First-principles data

Task: estimate the r2SCAN result for manganese nickel tin arsenide (Mn4Ni4SnAs3) (space group Pm).
Answer: largest atomic magnetic moment 3.95 μ_B, saturation magnetization 1.02 T, magnitude of the spin polarization at the Fermi level 54 % and energy change from FM to the most stable non-FM ordering 17 meV per magnetic atom

Q: What does r2SCAN give for europium scandium aluminum oxide (EuScAl2O6) (space group Pmc21)?
A: The largest atomic magnetic moment is 5.93 μ_B, the saturation magnetization is 0.71 T and the energy change from FM to the most stable non-FM ordering is 0.0 meV per magnetic atom.

Q: What does r2SCAN give for D022 VPd3 (space group I4/mmm)?
A: The largest atomic magnetic moment is 1.61 μ_B, the saturation magnetization is 0.00 T, the magnitude of the spin polarization at the Fermi level is 0.0 % and the energy change from FM to the most stable non-FM ordering is -80 meV per magnetic atom.

Task: estimate the r2SCAN result for Co2BO6C (space group P-1).
Answer: largest atomic magnetic moment 2.78 μ_B, saturation magnetization 0.00 T, magnitude of the spin polarization at the Fermi level 0.0 % and energy change from FM to the most stable non-FM ordering -8 meV per magnetic atom